Calculated properties

- OZn (P6₃mc, hexagonal), interstitial Cu atom at an edge-type threading dislocation (a-type), Burgers vector 1/3⟨11-20⟩, line along [0001], glide plane (1-100), core structure: 8 ring, one defect per 10.4 Å of line: r²SCAN shortest bond length of Cu at the dislocation core in the +1 charge state 1.78 Å, Löwdin atomic charge of Cu at the dislocation core (defect charge state +1) 0.62 e, separation between the most favourable binding site and the centre of the dislocation core in charge state +1 3.2 Å, excess Voronoi volume, in the undecorated dislocation core, of the lowest-energy site for defect charge +1 0.3 %
- BP (F4̄3m, cubic), Cu interstitial at the B-core 30° Shockley partial dislocation, Burgers vector 1/6⟨112⟩, line along ⟨110⟩, glide plane (111), core structure: glide set, with its core atoms paired along the line, one defect per 12.8 Å of line: r²SCAN nearest-neighbour distance of Cu in the bulk, charge state +1 2.05 Å, Löwdin charge of Cu in the bulk, charge state +1 1.04 e
- CSi (P6₃mc, hexagonal), Cu_Si at the Si core of the vacancy-type Frank partial dislocation, 4H polytype, Burgers vector 1/4[0001], line along ⟨11-20⟩, fault plane (0001), lowest core structure found, one defect per 12.3 Å of line: r²SCAN nearest-neighbour distance of Cu in the bulk, charge state -1 1.99 Å, Löwdin charge of Cu in the bulk, charge state -1 1.12 e, Hirshfeld moment on the Cu atom in the bulk crystal (q = -1) 0.62 Bohr magnetons